Simulation summary

crystal	space group	functional	shear modulus [GPa]	Young's modulus [GPa]
MgHgTe2	P-4m2	r²SCAN+rVV10	13	35